AsSeI (space group P2_1/m) | r2SCAN | mean electron mass 0.23 m_e